PBE gives PbSnPAs (space group R3m) a mean atomic volume of 30 Å³/atom.